Computed values

BiTlSeS (#160) | r²SCAN+rVV10 | valence-band separation E_v1 − E_v2: 1.46 eV